Calculated properties

Crystal, Space group, Case, Method, Remark, Result, experiment
hexagonal pentatantalum trisilicide, -, -, GGA-PBE, -, formation energy -0.50 eV per atom, Ta5Si3 (I4/mcm): formation enthalpy -76 kcal/mol (298 K)
tetragonal magnesium metatitanate, P4mm, -, PBEsol+U, doubtful, hole mass (harmonic mean over directions) 1.633 m_e, -
BaTiSe3, Amm2, -, GGA-PBEsol, -, formation energy -1.44 eV per atom, -
trigonal ordered Sc₀.₅Ga₀.₅N, P3m1, "(112̄0) biaxial strain, ε = -1%", GGA-PBE, -, "energy relative to the unstrained cell 1.974 meV/atom; mean in-plane stress, positive in tension -2.252 GPa", -
trigonal Mg₃Si₂GeAs₆, P31m, -, LAK, -, density of states within about 0.4 eV of the Fermi level 0.163 states/eV per atom, -
TaTi2Si6, C222, -, r²SCAN, -, formation energy -0.50 eV per atom, -
W2SSe3, -, "sheet, +3% uniaxial strain in its plane, at right angles to a shortest lattice vector, other dimensions held", GGA-PBEsol, -, hole mass (harmonic mean over directions) 2.063 m_e, -
trigonal Zr₂GeO₆, P3̄m1, -, SevenNet-l3i5+D3(BJ) (machine-learned potential), -, bulk modulus 239 GPa, -